First-principles data

According to r2SCAN, Mg5CdO6 [C2/m] has a ρ of 4.56 g/cm^3, an E_hull (compound itself excluded from the hull) of 55 meV per atom and an E_coh per atom of 4.85 eV/atom.
According to r2SCAN+rVV10, Ag2CdBr4 [I-42m] has a ρ of 5.08 g/cm^3, an E_hull (compound itself excluded from the hull) of 77 meV per atom and an E_coh per atom of 2.56 eV/atom.
At the r2SCAN level, ScZnAl [P63/mmc] shows a ρ of 4.30 g/cm^3, an E_hull (compound itself excluded from the hull) of 16 meV per atom, an E_coh per atom of 3.50 eV/atom and a DOS at the Fermi level of 0.56 per eV per atom.
According to r2SCAN, TbMg2 [P63/mmc] has a ρ of 4.42 g/cm^3, an E_hull (compound itself excluded from the hull) of 4 meV per atom and a DOS at the Fermi level of 0.96 per eV per atom.
At the r2SCAN level, CdGa2SiAs4 [I-42m] shows a ρ of 5.15 g/cm^3, an E_hull (compound itself excluded from the hull) of 11 meV per atom and an E_coh per atom of 3.18 eV/atom.
At the r2SCAN level, LuPt [Pnma] shows a ρ of 14.79 g/cm^3, an E_coh per atom of 6.36 eV/atom and a DOS at the Fermi level of 0.52 per eV per atom.
According to r2SCAN+rVV10, InSbSe2 [R-3m] has a ρ of 6.15 g/cm^3, an E_hull (compound itself excluded from the hull) of 162 meV per atom, an E_coh per atom of 3.04 eV/atom and a DOS at the Fermi level of 0.04 per eV per atom.
According to r2SCAN, Th5Ni6 [Cmmm] has a ρ of 11.05 g/cm^3, an E_hull (compound itself excluded from the hull) of -2 meV per atom, an E_coh per atom of 5.64 eV/atom and a DOS at the Fermi level of 0.63 per eV per atom.
According to r2SCAN, Ti4GaC3 MAX phase has a ρ of 5.18 g/cm^3, an E_hull (compound itself excluded from the hull) of -3 meV per atom, an E_coh per atom of 6.49 eV/atom and a DOS at the Fermi level of 0.22 per eV per atom.
At the r2SCAN level, Ca4AsCl5 [C2/m] shows a ρ of 2.43 g/cm^3, an E_hull (compound itself excluded from the hull) of 16 meV per atom and an E_coh per atom of 4.20 eV/atom.
At the r2SCAN level, YMn2B6 [Immm] shows a ρ of 5.33 g/cm^3, an E_hull (compound itself excluded from the hull) of 5 meV per atom, an E_coh per atom of 5.86 eV/atom and a DOS at the Fermi level of 0.18 per eV per atom.
At the r2SCAN level, Mo2FeB2 [P4/mbm] shows a ρ of 8.50 g/cm^3, an E_hull (compound itself excluded from the hull) of -35 meV per atom, an E_coh per atom of 6.10 eV/atom and a DOS at the Fermi level of 0.38 per eV per atom. Experiment gives Mo2FeB2 (P4/mbm) a density of 8.441 g/cm³.
According to r2SCAN+rVV10, BiSb3Se6 [P21/m] has a ρ of 6.13 g/cm^3, an E_hull (compound itself excluded from the hull) of 23 meV per atom and an E_coh per atom of 3.02 eV/atom.
According to r2SCAN, RbCaBr3 [Pnma] has a ρ of 3.57 g/cm^3, an E_hull (compound itself excluded from the hull) of -18 meV per atom and an E_coh per atom of 3.58 eV/atom.
At the r2SCAN level, Hf2Mo2C3 [R-3m] shows a ρ of 11.19 g/cm^3, an E_hull (compound itself excluded from the hull) of 42 meV per atom, an E_coh per atom of 7.32 eV/atom and a DOS at the Fermi level of 0.37 per eV per atom.
According to r2SCAN, cubic Laves phase PrOs2 has a ρ of 15.21 g/cm^3, an E_hull (compound itself excluded from the hull) of 39 meV per atom and a DOS at the Fermi level of 1.14 per eV per atom.
According to r2SCAN, DyAuGe [P63mc] has a ρ of 11.55 g/cm^3, an E_hull (compound itself excluded from the hull) of -99 meV per atom and a DOS at the Fermi level of 0.11 per eV per atom.
At the r2SCAN level, MgCuP [F-43m] shows a ρ of 4.26 g/cm^3, an E_hull (compound itself excluded from the hull) of 112 meV per atom and an E_coh per atom of 3.40 eV/atom.
At the r2SCAN+rVV10 level, Sb2TeBr [R-3m] shows a ρ of 5.64 g/cm^3, an E_hull (compound itself excluded from the hull) of 25 meV per atom and an E_coh per atom of 2.66 eV/atom.
According to r2SCAN, Zr3S [P42/n] has a ρ of 6.58 g/cm^3, an E_hull (compound itself excluded from the hull) of 36 meV per atom, an E_coh per atom of 5.91 eV/atom and a DOS at the Fermi level of 0.63 per eV per atom.
According to r2SCAN, Zr3AlO [Cmcm] has a ρ of 6.10 g/cm^3, an E_hull (compound itself excluded from the hull) of 3 meV per atom, an E_coh per atom of 6.11 eV/atom and a DOS at the Fermi level of 0.48 per eV per atom.
At the OFR2 level, Fe11Si5 [Pm-3m] shows a ρ of 7.50 g/cm^3 and a DOS at the Fermi level of 0.87 per eV per atom.
According to r2SCAN, Ti3TaC4 [Pm-3m] has a ρ of 7.43 g/cm^3, an E_hull (compound itself excluded from the hull) of 0 meV per atom, an E_coh per atom of 7.52 eV/atom and a DOS at the Fermi level of 0.21 per eV per atom.
According to r2SCAN+rVV10, Bi2ClF5 [P21/m] has a ρ of 7.35 g/cm^3, an E_hull (compound itself excluded from the hull) of 30 meV per atom and an E_coh per atom of 3.76 eV/atom.
At the r2SCAN level, Ti4WC4 [I4/m] shows a ρ of 7.00 g/cm^3, an E_hull (compound itself excluded from the hull) of 74 meV per atom, an E_coh per atom of 7.15 eV/atom and a DOS at the Fermi level of 0.38 per eV per atom.
At the r2SCAN level, Ti3Zn [Pm-3m] shows a ρ of 5.38 g/cm^3, an E_hull (compound itself excluded from the hull) of 22 meV per atom, an E_coh per atom of 3.99 eV/atom and a DOS at the Fermi level of 0.91 per eV per atom.
According to r2SCAN, Li2AgSb [F-43m] has a ρ of 5.59 g/cm^3, an E_hull (compound itself excluded from the hull) of -6 meV per atom and an E_coh per atom of 2.65 eV/atom.
According to r2SCAN, Ti4SiC3 MAX phase has a ρ of 4.59 g/cm^3, an E_hull (compound itself excluded from the hull) of -2 meV per atom, an E_coh per atom of 6.72 eV/atom and a DOS at the Fermi level of 0.35 per eV per atom. When it is measured, the density is 4.59 g/cm³ (theoretical density from lattice parameters).
According to r2SCAN, Ca2Au4Ga3 [Cmce] has a ρ of 10.07 g/cm^3, an E_hull (compound itself excluded from the hull) of 30 meV per atom, an E_coh per atom of 3.53 eV/atom and a DOS at the Fermi level of 0.37 per eV per atom.
According to r2SCAN, 6H-perovskite Ba3MgSb2O9 has a ρ of 6.36 g/cm^3, an E_hull (compound itself excluded from the hull) of -65 meV per atom and an E_coh per atom of 5.10 eV/atom.
According to r2SCAN+rVV10, Rb2SiAs2 [Ibam] has a ρ of 3.66 g/cm^3, an E_hull (compound itself excluded from the hull) of -93 meV per atom and an E_coh per atom of 3.10 eV/atom.
According to r2SCAN+rVV10, SnGeTe2 [R-3m] has a ρ of 6.41 g/cm^3, an E_hull (compound itself excluded from the hull) of 36 meV per atom and an E_coh per atom of 3.27 eV/atom.